{"compound": "HfO2(001) (monoclinic, clean surface)", "system": "surface O atom (bonded to 2 Hf, and to Hf of the adsorbate; 0.2 Å above the adsorbate-free surface's top heavy atom) beside intact adsorbed HfCl4, adsorbate coverage of 0.95 per nm²", "method": "PBEsol ΔSCF on r2SCAN+rVV10 geometries", "remark": "its lab check passed, but had no case like this; the surface is metastable, as it has a lower form; partly dissociated, with a bond stretched by over 18%; a bond of the surface opens", "core-level O 1s binding energy (from the vacuum level of the adsorbate-free surface, calibrated to one measured line) [eV]": 536.26, "core-level O 1s binding-energy shift (relative to the substrate's own line) [eV]": 0.08}
{"compound": "α-cristobalite SiO2(101) surface with 4.9 single silanol groups per nm²", "system": "O atom (in C6H16HfN2O; bonded to Hf; accepting 2 H bonds from O) of the adsorbed product of the step O-Hf(NEtMe)3* + O → O-HfO(NEtMe)2* + NEtMe (earlier: Hf(NEtMe)4 binds at O-H and loses NEtMe as HNEtMe), adsorbate coverage of 0.61 per nm²", "method": "HSE06 ΔSCF on r2SCAN+rVV10 geometries", "remark": "its lab check passed, but had no case like this; the product may have lower forms", "core-level O 1s binding energy (from the vacuum level of the adsorbate-free surface, calibrated to one measured line) [eV]": 534.82, "core-level O 1s binding-energy shift (relative to the substrate's own line) [eV]": -3.13}